Calculated properties

Q: What does HSE06 on r2SCAN geometries give for an O atom (bonded to 1 Ga and 3 Zn at 1.89 to 2.06 Å) in amorphous InGaZnO4 cooled from the melt at 3 K/ps (defect-free, quenched sample 1) (remark: such values missed their lab check; a learned potential made the glass; the sign means little, as η is near 1)?
A: The ¹⁷O quadrupole coupling constant (C_Q) is 2.30 MHz.